Calculated properties

crystal	symmetry	system	method	mean atomic volume [A^3/atom]
Hf2InTe4	P2/m	uniaxially strained by +3% along [010]	hybrid DFT (HSE06)	34.4